We ran HSE06 on a neutral Se vacancy (6-fold site) in BaCaZnSe3 (space group Cmcm) (36-atom cell, from the pure elements) (remark: doubtful: it includes the strain energy of another functional's geometry) and found that its formation energy is 3.88 eV. We ran r2SCAN on the neutral hydrogen interstitial (Hᵢ) in tetragonal SrMg₂Rh₂ (space group I4/mmm, #139) (25-atom cell, from the pure elements) and found that its formation energy is -0.56 eV.